DFT-HSE06 predicts that orthorhombic Mn3Ga [Pmm2, No. 25] (remark: without LO-TO splitting) has a maximum zone-center phonon frequency (no LO-TO splitting) of 237 cm-1.